With PBEsol, we obtain for tetragonal Sr2HfTaO6 in P4/mmm ((1,1) superlattice) a calculated bandgap of 0.00 eV.
Calculations on trigonal Be2YNbSiGe in P-3m1 ((2,2) superlattice) with PBE yield an average volume per atom of 15.3 Å³ per atom.